{"compound": "Au5Sn", "space_group": "R32", "system": "+1.5% shear strain between [0001] and [1-100]", "method": "DFT (PBEsol)", "density of states within about 0.2 eV of the Fermi level [states/eV per atom]": 0.273, "shear stress [GPa]": 0.523}
{"compound": "TiS2", "space_group": "R-3m", "system": "at 3 GPa", "method": "BEEF-vdW", "density of states within about 0.2 eV of the Fermi level [states/eV per atom]": 0.141}
{"compound": "tetragonal Rh2USi2", "space_group": "P4/nmm", "experiment": "Rh2USi2 (ThCr2Si2 type, I4/mmm): ordered moment 1.95 μB (for U)", "method": "PBEsol+SOC", "density of states within about 0.2 eV of the Fermi level [states/eV per atom]": 1.422, "largest spin moment on one atom [μB]": 0.866, "largest orbital moment on one atom, in size [μB]": 1.480}
{"compound": "cubic Fe3Sn", "space_group": "Pm-3m", "experiment": "Fe3Sn (D0_19, P63/mmc): ordered moment 2.27 μB (for Fe, 77 K)", "method": "PBEsol+SOC", "density of states within about 0.2 eV of the Fermi level [states/eV per atom]": 0.922, "largest spin moment on one atom [μB]": 2.199, "largest orbital moment on one atom, in size [μB]": 0.072}
{"compound": "monoclinic Pt3ZrGe4", "space_group": "Pm", "system": "constrained to the ZrNi3Ge4 lattice", "method": "vdW-DF2", "density of states within about 0.2 eV of the Fermi level [states/eV per atom]": 0.387}
{"compound": "Mn2Al", "space_group": "P-62m", "method": "DFT (PBEsol)", "density of states within about 0.2 eV of the Fermi level [states/eV per atom]": 1.390, "spin polarisation near the Fermi level [%]": 54.34, "largest spin moment on one atom [μB]": 1.430}
{"compound": "VCu", "space_group": "Pm-3m", "method": "DFT-LDA", "density of states within about 0.2 eV of the Fermi level [states/eV per atom]": 1.103, "mean Fermi velocity [10⁵ m/s]": 2.182}
{"compound": "trigonal AlK2F6", "space_group": "P-3m1", "system": "pressurized to 15 GPa", "method": "LAK", "density of states within about 0.2 eV of the Fermi level [states/eV per atom]": 1.214}
{"compound": "rhombohedral V2PtGe4", "space_group": "R-3m", "method": "r2SCAN meta-GGA", "density of states within about 0.2 eV of the Fermi level [states/eV per atom]": 0.584, "spin polarisation near the Fermi level [%]": 25.66, "largest spin moment on one atom [μB]": 1.704}
{"compound": "hexagonal GaAlFe6B", "space_group": "P-6", "system": "spin-restricted", "method": "r2SCAN meta-GGA", "density of states within about 0.2 eV of the Fermi level [states/eV per atom]": 1.681, "energy relative to the ferromagnetic start [meV per Fe atom]": 857.3}
{"compound": "cubic FeAc2NaSe6", "space_group": "Fm-3m", "method": "MS1", "density of states within about 0.2 eV of the Fermi level [states/eV per atom]": 0.472, "spin polarisation near the Fermi level [%]": -64.71, "largest spin moment on one atom [μB]": 2.408}
{"compound": "monoclinic Pt4BSi", "space_group": "C2/m", "method": "AM05", "density of states within about 0.2 eV of the Fermi level [states/eV per atom]": 0.146}
{"compound": "orthorhombic Sn3S", "space_group": "Pmm2", "system": "biaxial ε_∥ = +1%, (001) plane", "method": "vdW-DF-cx", "remark": "doubtful: the k-mesh, or the interpolation on it, may be too coarse", "density of states within about 0.2 eV of the Fermi level [states/eV per atom]": 0.412, "mean Fermi velocity [10⁵ m/s]": 7.292}
{"compound": "LaPd6As", "space_group": "P4/mmm", "method": "r2SCAN meta-GGA", "density of states within about 0.2 eV of the Fermi level [states/eV per atom]": 0.430, "shear modulus (Hill average) [GPa]": 24.66, "Young's modulus (Hill average) [GPa]": 69.70, "elastic constant C11 [GPa]": 154.0, "elastic constant C12 [GPa]": 111.6, "elastic constant C13 [GPa]": 131.6}
{"compound": "Mo2GaC MAX phase", "space_group": "P63/mmc", "method": "r2SCAN meta-GGA", "density of states within about 0.2 eV of the Fermi level [states/eV per atom]": 0.536}
{"compound": "Y3ScGeBiS2", "space_group": "Pm", "method": "DFT (PBEsol)", "density of states within about 0.2 eV of the Fermi level [states/eV per atom]": 0.319}
{"compound": "CoCuInSb", "space_group": "P2/m", "system": "+0.8% uniaxial strain along [010]", "method": "r2SCAN meta-GGA", "density of states within about 0.2 eV of the Fermi level [states/eV per atom]": 0.473, "energy relative to the unstrained cell [meV/atom]": 0.380, "uniaxial stress, positive in tension [GPa]": 0.992}
{"compound": "tetragonal CuBa2H6", "space_group": "I4/mmm", "method": "rVV10", "density of states within about 0.2 eV of the Fermi level [states/eV per atom]": 0.158}
{"compound": "orthorhombic AuBa", "space_group": "Pnma", "system": "under uniaxial strain of +1.5% in the [010] direction", "method": "HSE06 hybrid DFT", "density of states within about 0.2 eV of the Fermi level [states/eV per atom]": 0.465}
{"compound": "B11 CuTi", "system": "+0.75% shear deformation between [001] and [100]", "method": "MS1", "density of states within about 0.2 eV of the Fermi level [states/eV per atom]": 0.586, "mean Fermi velocity [10⁵ m/s]": 3.797}
{"compound": "ε-tantalum nitride", "space_group": "P-62m", "system": "under uniaxial strain of +1% in the [1-100] direction", "method": "DFT (PBEsol)", "remark": "doubtful: the average over energy may be far from the value at the Fermi level itself, and can even change the other way", "density of states within about 0.2 eV of the Fermi level [states/eV per atom]": 0.100}
{"compound": "tetragonal PbIn2Ca", "space_group": "P4/mmm", "method": "HSE06 hybrid DFT", "density of states within about 0.2 eV of the Fermi level [states/eV per atom]": 0.388, "mean Fermi velocity [10⁵ m/s]": 8.226, "shear modulus (Hill average) [GPa]": 18.68, "Young's modulus (Hill average) [GPa]": 48.62, "elastic constant C11 [GPa]": 59.85, "elastic constant C12 [GPa]": 30.50}
{"compound": "L12 Ni3Fe", "space_group": "Pm-3m", "system": "+3% biaxial strain in the (111) plane", "experiment": "unstrained Ni3Fe (Cu3Au type, Pm-3m): ordered moment 2.97 μB (for Fe, ordered, neutron diffraction)", "method": "rMS-RPBEl", "density of states within about 0.2 eV of the Fermi level [states/eV per atom]": 0.652, "mean Fermi velocity [10⁵ m/s]": 3.530, "spin polarisation near the Fermi level [%]": -56.49, "largest spin moment on one atom [μB]": 3.110, "energy relative to the unstrained cell [meV/atom]": 23.95, "mean in-plane stress, positive in tension [GPa]": 11.14}
{"compound": "monoclinic MoTiZr2Si4", "space_group": "Pm", "method": "r2SCAN meta-GGA", "density of states within about 0.2 eV of the Fermi level [states/eV per atom]": 0.495}